Computed values

1. a-SiC:H (42 at.% H, Si₄₀C₄₄H₆₀), reaction Si-H + H2S → Si-SH + H2 of one molecule with one Si-H bond, at one 1.49 Å bond picked for a low transition state, with the attacked Si bonded to 1 H and 3 C, and the leaving H to 1 Si, with the molecule beside it, before it reacts: r2SCAN+rVV10 (remark: the glass is a bond-switching model) q_Bader(attacked Si) 2.72 e, AIM charge on the departing hydrogen atom -0.67 e, Bader charge of the molecule-derived S 0.06 e, Bader charge q(H) of the transferred atom -0.02 e
2. phosphorus-doped oxide (PSG) with 1 P per 8 Si (Si₃₂P₄O₇₄ cell), reaction Si-O + CH3OH → Si-OCH3 + H-O of one molecule with one Si-O bond, at one 1.63 Å bond picked for a low transition state, with the attacked Si bonded to 4 O, and the leaving O to 1 P and 1 Si at an angle of 155° to the bond, in the product: r2SCAN+rVV10 (remark: the glass is a bond-switching model) q_Bader(attacked Si) 3.25 e, AIM charge on the departing oxygen atom -1.46 e, Bader charge of the molecule-derived O -1.38 e, Bader charge q(H) of the transferred atom 0.68 e
3. amorphous Zn2SiO4, reaction Si-O + H2 → Si-H + H-O of one molecule with one Si-O bond, at one 1.6 Å bond picked as typical, with the attacked Si bonded to 4 O, and the leaving O to 1 Si and 2 Zn at angles of 96° and 149° to the bond, at the transition state: r2SCAN+rVV10 (remark: a learned potential made the glass; other bonds change too; reducing the cations instead may be far more favourable; the attacked bond doesn't fully break) q_Bader(attacked Si) 3.18 e, AIM charge on the departing oxygen atom -1.42 e, Bader charge on the attacking H atom of the molecule -0.50 e, Bader charge q(H) of the transferred atom 0.45 e
4. amorphous hydrogenated silicon carbonitride (a-SiCN:H) containing 21 at.% hydrogen (Si₄₆N₃₂C₂₆H₂₈ model), reaction Si-H + H2 → Si-H + H2 of one molecule with one Si-H bond, at one 1.49 Å bond picked as typical, with the attacked Si bonded to 1 H, 2 N and 1 C, and the leaving H to 1 Si, in the product: r2SCAN+rVV10 (remark: the glass is a bond-switching model) q_Bader(attacked Si) 2.90 e, Bader charge on the attacking H atom of the molecule -0.67 e
5. a-Na₂Si₂O₅, reaction Si-O + HF → Si-F + H-O of one molecule with one Si-O bond, one typical site, d(Si–O) = 1.67 Å, ∠Si–O–Si = 128°, attacked Si coordination 4 O, leaving O coordination 2 Si, molecule not yet present: r2SCAN+rVV10 (remark: a learned potential made the glass) q_Bader(attacked Si) 3.23 e, AIM charge on the departing oxygen atom -1.66 e
6. amorphous SiOCN (hydrogen content 11 at.%, cell composition Si₄₀O₄₀N₁₈C₁₀H₁₄), reaction Si-O + HBr → Si-Br + H-O of one molecule with one Si-O bond, pristine network, a typical 1.64 Å bond with the attacked Si bound to 2 O and 2 C and the departing O bound to 2 Si at 120° to the bond: r2SCAN+rVV10 (remark: the glass is a bond-switching model) q_Bader(attacked Si) 2.98 e, AIM charge on the departing oxygen atom -1.63 e
7. Si₃₂C₁₆O₄₈H₃₂ model of organosilicate glass (SiCOH) in which one bridge in four is CH₂, reaction Si-C + CH3OH → Si-OCH3 + H-C of one molecule with one Si-C bond, cleavage product of one typical scissile bond (1.88 Å), from attack at Si bearing 2 O and 2 C, leaving-group C attached to 2 H and 2 Si at 107°, 108° and 118° to the original bond: r2SCAN+rVV10 (remark: the glass is a bond-switching model) q_Bader(attacked Si) 3.14 e, AIM charge on the departing carbon atom -0.81 e, Bader charge of the molecule-derived O -1.39 e, Bader charge q(H) of the transferred atom 0.04 e
8. amorphous La2Si2O7, reaction Si-O + HF → Si-F + H-O of one molecule with one Si-O bond, at one 1.64 Å bond picked for a low product, with the attacked Si bonded to 4 O, and the leaving O to 1 Si and 2 La at angles of 96° and 108° to the bond, at the transition state: r2SCAN+rVV10 (remark: a learned potential made the glass; other bonds change too; the highest of 2 saddles; a higher saddle may lie on the way) q_Bader(attacked Si) 3.21 e, AIM charge on the departing oxygen atom -1.47 e, Bader charge of the molecule-derived F -0.88 e, Bader charge q(H) of the transferred atom 0.67 e
9. glassy SiO_x at x = 1.5 (Si₄₄O₆₆ structural model), reaction Si-O + NH3 → Si-NH2 + H-O of one molecule with one Si-O bond, at one 1.63 Å bond picked for a low transition state, with the attacked Si bonded to 3 O and 1 Si, and the leaving O to 2 Si at an angle of 157° to the bond, in the product: r2SCAN+rVV10 (remark: the glass is a bond-switching model) q_Bader(attacked Si) 2.52 e, AIM charge on the departing oxygen atom -1.52 e, Bader charge of the molecule-derived N -1.62 e, Bader charge q(H) of the transferred atom 0.64 e
10. a-Hf₂Si₂O₅N₂, reaction Si-O + NH3 → Si-NH2 + H-O of one molecule with one Si-O bond, at one 1.65 Å bond picked as typical, with the attacked Si bonded to 2 O and 2 N, and the leaving O to 1 Si and 2 Hf at angles of 85° and 133° to the bond, in the product: r2SCAN+rVV10 (remark: a learned potential made the glass; other bonds change too) q_Bader(attacked Si) 3.13 e, AIM charge on the departing oxygen atom -1.30 e, Bader charge of the molecule-derived N -1.67 e, Bader charge q(H) of the transferred atom 0.65 e
11. BPSG with an atomic ratio B:P:Si = 3:2:14 (modeled as Si₂₈B₆P₄O₇₅), reaction Si-O + HBr → Si-Br + H-O of one molecule with one Si-O bond, with the unreacted molecule near a typical 1.63 Å bond between the Si to be attacked (4 O neighbors) and the leaving O (2 Si neighbors, bond angle 141°): r2SCAN+rVV10 (remark: the glass is a bond-switching model) q_Bader(attacked Si) 3.28 e, AIM charge on the departing oxygen atom -1.64 e, Bader charge of the molecule-derived Br -0.20 e, Bader charge q(H) of the transferred atom 0.21 e
12. amorphous SiBCN (hydrogen content 8 at.%, cell composition Si₂₈B₂₄N₅₄C₈H₁₀), reaction Si-C + CH3OH → Si-OCH3 + H-C of one molecule with one Si-C bond, at one 1.82 Å bond picked for a low transition state, with the attacked Si bonded to 3 N and 1 C, and the leaving C to 1 B and 2 Si at angles of 106° and 133° to the bond, with the molecule beside it, before it reacts: r2SCAN+rVV10 (remark: the glass is a bond-switching model; other bonds change too) q_Bader(attacked Si) 3.04 e, AIM charge on the departing carbon atom -2.58 e, Bader charge of the molecule-derived O -1.20 e, Bader charge q(H) of the transferred atom 0.62 e
13. a-Si₄O₅N₂, reaction Si-N + HCl → Si-Cl + H-N of one molecule with one Si-N bond, at one 1.71 Å bond picked as typical, with the attacked Si bonded to 1 O and 3 N, and the leaving N to 3 Si at angles of 113° and 119° to the bond, before the molecule comes: r2SCAN+rVV10 (remark: a learned potential made the glass) q_Bader(attacked Si) 3.13 e, AIM charge on the departing nitrogen atom -2.32 e
14. F-doped silicon oxide (SiOF) with 7 at.% F (amorphous Si₃₆F₈O₆₈ model), reaction Si-O + HBr → Si-Br + H-O of one molecule with one Si-O bond, at the TS for cleavage of one typical Si–O bond (length 1.62 Å, Si–O–Si angle 150°, Si center bound to 4 O, departing O to 2 Si): r2SCAN+rVV10 (remark: the glass is a bond-switching model) q_Bader(attacked Si) 3.13 e, AIM charge on the departing oxygen atom -1.46 e, Bader charge of the molecule-derived Br -0.65 e, Bader charge q(H) of the transferred atom 0.64 e
15. non-crystalline silicon oxycarbide containing 9 atom % C but no H (simulation cell Si₄₂C₁₀O₆₄), reaction Si-C + HCl → Si-Cl + H-C of one molecule with one Si-C bond, at one 1.88 Å bond picked for a low product, with the attacked Si bonded to 3 O and 1 C, and the leaving C to 4 Si at angles of 108°, 110° and 128° to the bond, before the molecule comes: r2SCAN+rVV10 (remark: the glass is a bond-switching model) q_Bader(attacked Si) 3.13 e, AIM charge on the departing carbon atom -2.72 e
16. a-Si:H supercell of composition H₁₂Si₁₀₈ (hydrogen atomic fraction 10%), reaction Si-H + H2S → Si-SH + H2 of one molecule with one Si-H bond, at one 1.49 Å bond picked as typical, with the attacked Si bonded to 2 H and 2 Si, and the leaving H to 1 Si, with the molecule beside it, before it reacts: r2SCAN+rVV10 (remark: a learned potential made the glass) q_Bader(attacked Si) 1.32 e, AIM charge on the departing hydrogen atom -0.65 e, Bader charge of the molecule-derived S 0.02 e, Bader charge q(H) of the transferred atom -0.05 e
17. SiN:H (Si-rich, amorphous, H content 13 at.%, model Si₅₂N₅₆H₁₆), reaction Si-N + HCl → Si-Cl + H-N of one molecule with one Si-N bond, before the molecule arrives at one representative 1.71 Å Si–N bond, attacked Si coordinated by 4 N, leaving N by 3 Si at 105° and 117° to that bond: r2SCAN+rVV10 (remark: the glass is a bond-switching model) q_Bader(attacked Si) 3.08 e, AIM charge on the departing nitrogen atom -2.31 e
18. glassy SiO_x at x = 1.75 (Si₄₀O₇₀ structural model), reaction Si-Si + HCl → Si-Cl + H-Si of one molecule with one Si-Si bond, at one 2.35 Å bond picked for a low transition state, with the attacked Si bonded to 3 O and 1 Si, and the leaving Si to 3 O and 1 Si at angles of 102°, 103° and 132° to the bond, with the molecule beside it, before it reacts: r2SCAN+rVV10 (remark: the glass is a bond-switching model) q_Bader(attacked Si) 2.57 e, AIM charge on the departing silicon atom 2.34 e, Bader charge of the molecule-derived Cl -0.35 e, Bader charge q(H) of the transferred atom 0.35 e
19. SiO₂ (amorphous, densified), reaction Si-O + H2 → Si-H + H-O of one molecule with one Si-O bond, at one 1.65 Å Si–O bond picked for a low product, with the attacked Si bonded to 4 O, and the leaving O to 2 Si at 124° to the bond, with the molecule next to it before reaction: r2SCAN+rVV10 (remark: the glass is a bond-switching model) q_Bader(attacked Si) 3.25 e, AIM charge on the departing oxygen atom -1.63 e, Bader charge on the attacking H atom of the molecule 0.00 e, Bader charge q(H) of the transferred atom 0.00 e
20. amorphous CaMgSi2O6, reaction Si-O + HF → Si-F + H-O of one molecule with one Si-O bond, at one 1.65 Å bond picked as typical, with the attacked Si bonded to 4 O, and the leaving O to 2 Si at an angle of 121° to the bond, with the molecule beside it, before it reacts: r2SCAN+rVV10 (remark: a learned potential made the glass; other bonds change too) q_Bader(attacked Si) 3.23 e, AIM charge on the departing oxygen atom -1.61 e, Bader charge of the molecule-derived F -0.82 e, Bader charge q(H) of the transferred atom 0.73 e
21. Si₂₇C₁₈O₄₅H₅₄ model of porous organosilicate glass (SiCOH) with two methyls for every three silicon atoms, reaction Si-O + H2S → Si-SH + H-O of one molecule with one Si-O bond, product structure for one 1.62 Å bond taken as typical, between an attacked Si with 3 O and 1 C nearest neighbours and a leaving O with 2 Si at 141° to the bond: r2SCAN+rVV10 (remark: the glass is a bond-switching model) q_Bader(attacked Si) 3.00 e, AIM charge on the departing oxygen atom -1.47 e, Bader charge of the molecule-derived S -0.68 e, Bader charge q(H) of the transferred atom 0.65 e